Simulation summary

When Ti₂AlN (space group P6₃/mmc) (MAX-phase structure under uniaxial tensile stress along [0001], lateral and shear stresses relaxed to zero) is calculated with r²SCAN, the energy relative to the unstrained structure at 15% tensile strain is 199.4 meV atom⁻¹, the energy relative to the unstrained structure at 17.5% tensile strain is 257.4 meV atom⁻¹, the energy relative to the unstrained structure at 20% tensile strain is 317.5 meV atom⁻¹, the energy relative to the unstrained structure at 22.5% tensile strain is 377.9 meV atom⁻¹ and the energy relative to the unstrained structure at 25% tensile strain is 437.1 meV atom⁻¹.
We ran DD-PBE0 on HSE06 geometries on a complex of C on the Si site and a vanadium atom occupying a Si lattice site in 4H-SiC (4H polytype, charge 0, spin 1/2, on the quasi-cubic site of Si and the quasi-cubic site of Si, about C1 symmetry, nucleus: Si with 4 C at 1.86 to 1.89 Å, 3.13 Å from the atom with the most spin) and found that its Voronoi spin population of the atom is 0.006 electrons.
When Li diffusion along the coincidence interface of Rh(111) with Al-terminated α-Al₂O₃(0001) (periodic interface cell with 3:1 surface cells, 30° between the lattices, Al₂O₃ strain -2.2% × -2.2%) is calculated with PBEsol (remark: the same calculation in r2SCAN missed its lab check; an idealized interface; the cell's two interfaces act on each other across the thin layer), the Li–V pair migration energy along [1̄01] (Rh sites) is 1.71 eV, the Li–V pair migration energy along [12̄1] (Rh sites) is 1.71 eV, the barrier to lithium migration by an interstitial or interstitialcy mechanism along [1̄01] is 1.15 eV and the barrier to lithium migration by an interstitial or interstitialcy mechanism along [12̄1] is 1.15 eV.
When Zn migration by the vacancy mechanism in ZrB2 (space group P6/mmm) (on Zr's site, paired with a vacancy of Zr) is calculated with PBEsol on r2SCAN geometries (remark: the same calculation in r2SCAN missed its lab check; may not be converged with the cell's size), the activation energy for diffusion with a frozen-in vacancy concentration is 4.74 eV.
When an ordered monolayer of the phosphonic acid C8H19O3P (R-PO(OH)2 → RPO3H* + H*, R = octyl, H* on a surface anion) on bare rutile SnO₂(110) (areal density 3.11 nm⁻², 2-molecule supercell) is calculated with BEEF-vdW on rev-vdW-DF2 geometries (remark: not checked against measurements; sensitive to the slab's thickness; a proton has passed between the heads, so the equation gives their average form), the per-molecule reaction energy ΔEr (from the uncoated surface and gaseous reactant, ΔEr < 0 favorable) is -3.22 eV.
We ran rev-vdW-DF2 on SiH₂I adsorbed on Ni-terminated δ-Ni₂Si(100) (axes b < a < c) precovered with 2.9 CH₂CHCH₂ per nm² (in-plane cell area 1.05 nm²) and found that its d(Si_ads–Ni_surf), shortest is 2.21 Å, its d(I_ads–Ni_surf), shortest is 2.62 Å, its longest Si-H bond length in the adsorbate is 1.51 Å and its Si–I bond distance in the adsorbate is 2.67 Å.
When the gas-phase abstraction Co(EtCp)2 + OH → Co(cyclo[C(CHCH3)CHCHCHCH])(EtCp) + H2O is calculated with PW6B95-D3(BJ)//ωB97X-D3(BJ) (remark: the same calculation in ωB97M-V missed its lab check on transition metals' reaction enthalpies), the ΔH_rxn at 298 K is -127.5 kJ mol⁻¹.
When an ordered monolayer of the phosphonic acid C10H6F17O3P (R-PO(OH)2 → RPO3* + H2, R = 1H,1H,2H,2H-perfluorodecyl) on clean Ta(110) single-crystal surface (areal density 3.72 nm⁻², 2-molecule supercell) is calculated with BEEF-vdW on rev-vdW-DF2 geometries (remark: not checked against measurements), the per-molecule reaction energy ΔEr (from the uncoated surface and gaseous reactant, ΔEr < 0 favorable) is -4.45 eV and the bare-surface work function Φ0 is 5.01 eV.